Calculated properties

crystal & method & remark & result \\
\hline
surface reaction CH₃C(CH₂)CH₃_ads → CH₃C(CH)CH₃_ads + H_ads on single-crystal Mo(110) & r²SCAN+rVV10//rev-vdW-DF2 & the same calculation in rev-vdW-DF2 missed its lab check & Ea from the adsorbed reactant 0.54 eV; transition-state energy relative to the gas-phase reactant -1.27 eV \\
surface reaction CCHCCHO_ads → CCHCCO_ads + H_ads on single-crystal Ru(101̄5) & rev-vdW-DF2 & this method missed its lab check & Ea from the adsorbed reactant 0.99 eV \\